isolated Mo atom on a graphene sheet under 1.5% in-plane biaxial tensile strain / rev-vdW-DF2 (remark: the same calculation in r2SCAN+rVV10 missed its lab check on barriers; the search for paths was incomplete; a lower route may have been missed; a saddle lies slightly off the traced path; assumes that the spin changes freely along the path; functionals disagree on its spin) / Ed (hopping, easiest direction) 0.315 eV
bare MgO(100) surface, C atom (bonded to H, O and 2 C; one of 4 alike) of intact adsorbed Ti(OiPr)4, adsorption density 0.57 nm⁻² / r2SCAN ΔSCF on r2SCAN+rVV10 geometries (remark: not checked against measurements) / core-level C 1s binding-energy shift (relative to C bonded to H, O and 2 C in gaseous Ti(OiPr)4) -0.96 eV / initial-state part of the C 1s shift (relative to C bonded to H, O and 2 C in gaseous Ti(OiPr)4) -0.10 eV / final-state (screening) part of the C 1s shift (relative to C bonded to H, O and 2 C in gaseous Ti(OiPr)4) -0.86 eV
reaction SiH4(a) + F(a) → SiH3(a) + HF(a) on Si-terminated (111) C54-TiSi2 precovered to 15.4 F per nm², A = 1.36 nm² / harmonic transition-state theory on rev-vdW-DF2 (remark: this method missed its lab check on clean surfaces' barriers; the surface itself rearranges; the layer rearranges into a lower form than its reference; the layer has a lower arrangement that the search missed; may include a further rebuilding of the surface; the products may have a lower form, or attract; a lower path may have been missed; may be too fast, as any rise to the separated fragments isn't counted) / log10 of the reverse rate coefficient in s⁻¹ per surface site at 300 °C, for unit coverages of the reacting species 12.5
bare Co(0001), surface Co atom (bonded to H and 9 Co, and to Si of the adsorbate; 0.1 Å above the adsorbate-free surface's top heavy atom; one of 3 alike) beside the adsorbed product of the step SiH3* → SiH2* + H* (earlier: SiH4 dissociates at its bond to H), coverage 1.19 per nm² / PBEsol ΔSCF on r2SCAN+rVV10 geometries (remark: its lab check passed, but had no case like this; the product may have lower forms; about the mean of a spin-split line) / XPS chemical shift of Co 2p3/2 from the substrate component -0.08 eV
TiN [Fm-3m, cubic], rhodium replacing titanium, Δμi ≤ 0 and vacancy E_f ≥ 0 as the only bounds on the rich limits, no limits from other compounds / RPBE on r2SCAN geometries (remark: not checked against measurements) / heat of solution of bulk rhodium at the Ti-rich limit 4.59 eV / heat of solution of bulk rhodium at the N-rich limit 2.83 eV
InGaZnO4 in the R3m structure with 11.1% As occupancy of the Zn positions (dopant density 1.4×10²¹ cm⁻³), crystal with Ga layers and Zn layers kept apart, neutral dopants (q = 0) in a periodic array, cell vectors fixed at the undoped r2SCAN lattice, site symmetry 1, no spin-orbit interaction / TASK on r2SCAN geometries (remark: not checked against measurements; another form is close in energy, and other methods may prefer it) / calculated in-gap impurity band centroid above the valence band edge 0.84 eV / calculated lower edge of the in-gap impurity band relative to the VBM 0.67 eV / calculated top of the impurity band in the band gap, measured from the valence band maximum 0.89 eV / occupied fraction of the impurity-derived gap states 100 % / As contribution to the impurity band in the band gap 19 % / degree of localisation of the in-gap impurity band on the atoms neighbouring As 62 %
amorphous InGaO_x (In/Ga = 1/1), O atom (bonded to 2 In and 1 Ga; 3.06 Å from the defect) at an O vacancy (charge 0; the missing O was bonded to 1 In and 2 Ga; nearest metals In at 1.3 Å, Ga at 1.6 Å, In at 3.5 Å, Ga at 3.5 Å and Ga at 3.5 Å) / DFT (r2SCAN) (remark: not checked against measurements; a learned potential made the glass; includes a lasting rearrangement of the glass; with the core hole its sign may differ) / initial-state chemical shift of the O 1s binding energy from its mean in the defect-free film 0.22 eV / initial-state O 1s core-level binding energy shift relative to the same atom in the defect-free structure 0.35 eV
beta-Ga2O3 [C2/m, monoclinic], tungsten replacing gallium, charge +1, spin 1, on the Ga site with 6 O at a mean 2.00 Å, about C1 symmetry, nucleus: Ga with 6 O at 1.91 to 2.13 Å, 3.13 Å from the atom with the most spin / hybrid DFT (HSE06) (remark: the isotropic part lacks core polarization) / ⁶⁹Ga isotropic hyperfine coupling 98.2 MHz / ⁶⁹Ga anisotropic hyperfine parameter b (A∥ = a + 2b) 1.49 MHz
wurtzite AlN [P63mc, hexagonal], defect pair of the nitrogen self-interstitial and silicon replacing aluminum, charge -1, spin 1/2, about C1 symmetry, nucleus: Al with 4 N at 1.89 to 1.93 Å, 2.7 Å from the atom with the most spin / hybrid DFT (HSE06) (remark: this charge is never the stable one) / aluminum-27 nuclear quadrupole coupling eQV_zz/h -1.91 MHz / η_EFG 0.26 / N↑ − N↓ in the atom's Voronoi cell 0.088 electrons / integrated p spin density inside the atomic PAW sphere 0.010 electrons / integrated d spin density inside the atomic PAW sphere 0.012 electrons
α-GaN, defect pair of a missing gallium atom and silicon replacing gallium, total magnetic moment 1 μB for q = +1 and 2 μB for q = 0 / DFT (r2SCAN) (remark: the spin is unsure; may be a broken-symmetry spin state; such barriers missed their lab check, and real ones can be far lower) / Marcus-theory energy barrier to electron capture, initial charge +1 1.95 eV / non-radiative hole-capture barrier by Marcus theory, starting from charge state 0 0.00 eV
β-Si3N4(0001) at 6.0 Si-H/nm² plus 6.0 NH/nm², etch step (*N)2(*NH)SiH + HF(g) + NH3(g) → (*N)2SiHF···*NH2 + NH3(g) (HF adding across the Si-N back bond (to *NH), with NH3 as the proton's relay), in-plane cell area of 1.50 nm² / rev-vdW-DF2//r2SCAN+rVV10 (remark: not checked against measurements) / co-adsorption energy of the two reactant molecules (negative if bound) -1.13 eV / ΔE (separated reactants → separated products) 0.04 eV / reaction energy ΔEr (free reactants to adsorbed products, desorption excluded) -0.15 eV / energy required to desorb the volatile reaction product 0.19 eV
hydroxylated α-Al2O3(0001) (15.3 bridging OH/nm²), band of the rock of CH3 bonded to Si (mixed with the antisymmetric Si-C stretch of CH3 bonded to Si; the 3rd highest in wavenumber of 3 such; one mode per cell) at the reacting site before the step O-SiMe3* + ZnEt2 → O-ZnEt* + SiMe3Et (earlier: SiMe3(NMe2) binds at O-H and loses NMe2 as HNMe2), simulation cell of 1.4 nm² / DFT (PBEsol) (remark: not checked against measurements; rough, from few k-points) / integrated IR absorption intensity per cell, summed over both in-plane polarisations 25 km/mol
the aqueous cleavage of the Si-O bond of SiF3-OAl(OH)3⁻ (a cluster model of a silicate of Al) by F⁻, 3 further explicit waters, etchant at 1 mol/L, associative path / LC-ωPBE-D3(BJ)/SMD//B3LYP-D4 (remark: this method missed its lab check; continuum solvation is poor at so high a charge; includes the metal's uptake of water; the metal may hold too few waters; forms with a further bridge, which can be much lower, were left out) / ΔG‡ of TS4 (Si–O bond scission) measured from the separated reactants at 25 °C 49.0 kJ mol⁻¹ / ΔG of the product complex vs. separated reactants (25 °C) 21.5 kJ mol⁻¹
ligand exchange [Sn(C2O4)(OH)2(H2O)2] + C2H2O4 → [Sn(C2O4)2(H2O)2] + 2 H2O in water, ligand, in any protonation state: oxalate / r2SCAN-D4/SMD//B3LYP-D4 with 12 explicit outer waters (remark: not checked against measurements, and ωB97M-V/SMD's mean absolute error on binding constants is 2.5 log units) / log Keq at 25 °C 3.6
O vacancy–H complex in the interface region of Al2O3 on the Ga-terminated (001) surface of GaAs, 0.1 Å into the amorphous Al2O3 from interface 1, the upper cation-terminated (001) face of GaAs against Al2O3 / hybrid DFT (HSE06) (remark: one site in one model) / net magnetic moment (spin only) in charge state -1 0.00 Bohr magnetons / H–Al bond length, the shortest bond of the H atom, in charge state -1 1.699 Å / net atomic charge on the H atom from IAO population analysis, charge state -1 -0.18 e
Al(Me-amd)(CH3)2 adsorbed on Al/Rh-terminated RhAl(110), Me-amd: N,N'-dimethylacetamidinate / detailed balance with unit sticking on r2SCAN+rVV10//rev-vdW-DF2 (remark: the same calculation in rev-vdW-DF2 missed its lab check on binding energies) / log10 k_des (s⁻¹) at 200 °C 1.5